Computed values

- BaICl (Pnma): r²SCAN+rVV10 calculated electronic band gap 4.06 eV